Computed values

With HSE06@PBE, we obtain for CGe (space group #58) a calculated band gap of 0.79 eV.
With MACE-MPA-0 (machine-learned potential), we obtain for PdPtV6 (space group #123) (+1% (001) biaxial strain) a strain energy Es of 1.224 meV/atom and a half-trace of the in-plane stress tensor (compression negative) of 1.410 GPa.